First-principles data

| Crystal | System | Functional | Remark | Centroid of the lowest Zr d-derived conduction-band level above the VBM [eV] | Bottom edge of the lowest conduction-band Zr d level, measured from the VBM [eV] | top of the lowest resonant Zr d band in the CB, measured from the VBM [eV] | Electron filling of the lowest Zr d-derived level in the conduction band [%] | Zr character of the lowest Zr d-derived conduction-band level [%] |
|---|---|---|---|---|---|---|---|---|
| Zr-doped MgZnO2 (Pmc2₁), 6.25% Zr_Mg, 1.3×10²¹ cm⁻³ | periodically doped ordered alloy, neutral impurities, r2SCAN cell parameters from before doping, excluding SOC | r2SCAN | not checked against measurements | 4.91 | 4.81 | 5.03 | 0.0 | 74 |